r²SCAN on r²SCAN+rVV10 geometries predicts that a surface Hf atom (bonded to 6 O, and to O of the adsorbate; 1.6 Å below the adsorbate-free surface's top heavy atom) beside reacted atomic O (turned into H2NO (with NH2 from the slab, on Hf)) on HfO2(001) (monoclinic, aminated, 3.8 bridging NH2 + 3.8 bridging OH per nm²) (coverage 0.95 × 10¹⁴ cm⁻²) (remark: the surface is metastable, as it has a lower form; other products may be lower) has a Bader effective charge of hafnium in the ground state of 2.63 e and a Bader charge of Hf with the core hole (hole charge included) of 2.77 e.